At the DFT-LDA level, a film with its surfaces parallel to the (100) planes of CaBi₂F₈ (calcium bismuth fluoride) (slab thickness of about 8 Å, surface indexed in the ordered cell) shows an electron affinity of 4.65 eV.

According to DFT (r2SCAN), a film with its surfaces parallel to the (001) planes of Au₃Ga₂Al intermetallic (~10 Å thick ({001} of the parent tetragonal lattice), outermost Au replaced by Ag) (remark: doubtful) has a work function of 3.59 eV.

At the hybrid DFT (HSE06) level, a (001)-oriented surface of potassium hexafluoroarsenate (KAsF₆) in #12 (slab thickness = 16.8 Å) shows a calculated band gap of 8.36 eV.

At the rVV10 level, the Bi(Se) defect (site 5 of 6) in ordered WSe₁.₅Te₀.₅ in #1 (1/12 substitution) shows a substitution energy of 2.27 eV.

At the DFT (r2SCAN) level, the neutral V(Ir) defect (site 3 of 3) in Hf₂Ir₅Pt intermetallic in #55 (relative to the pure elements, supercell of 32 atoms) shows a formation energy of 3.00 eV.

At the DFT (r2SCAN) level, a (010)-oriented surface of imiterite (Ag₂HgS₂) in #14 (slab thickness = 11.8 Å) shows an electron affinity of 4.65 eV.

According to DFT (PBEsol), a film with its surfaces parallel to the (100) planes of YPd₂Ga intermetallic (film thickness ~7 Å) has a lattice constant a of 5.516 Å, a lattice constant b of 7.059 Å, a mean distance to the nearest neighbour of 2.600 Å and a height between the outermost atoms of 5.999 Å.

At the DFT (PBEsol) level, NbMoN2 in P-6m2 shows a density of states within about 0.4 eV of the Fermi level of 0.423 states/eV per atom.

At the r2SCAN+SOC level, a neutral Ge vacancy in CaCo2SiGe in I4mm (25-atom cell) shows a density of states within about 0.4 eV of the Fermi level of 0.588 states/eV per atom.

At the SCAN+rVV10 level, the neutral Sbᵢ defect in Ga₆P₃As₂Sb in #25 (simulation box of 24 atoms) shows a calculated gap between filled and empty levels of 0.000 eV.

According to r2SCAN+rVV10, the (100) surface of Cr3NAs in I4/mcm (10.5 Å film) (remark: doubtful: the cells may be in different spin or electronic states, so their differences needn't come from the stated change) has a net magnetic moment of 1.19 μB per atom.

At the PBEsol+DMFT level, the neutral Te(V) defect in VPt₂S₄Te₂ in #2 (simulation box of 36 atoms) shows a largest lasting moment of a d shell in the paramagnet of 2.053 μB and a largest instantaneous moment of a d shell of 2.499 μB.